Compound & Theory & Ru-H bond length in the transition state (breaking bond) [Å] & TS imaginary mode frequency with a frozen slab (absolute value) [cm⁻¹] & Transition-state net Bader charge of the adsorbate [e] & ZPE correction to the forward barrier [eV] \\
\hline
decomposition of chemisorbed or physisorbed RuH2(PF3)3 to surface-bound RuH(PF3)3 and H on Al/Ru-terminated RuAl(110) & rev-vdW-DF2 & 2.06 & 275 & -1.21 & -0.04 \\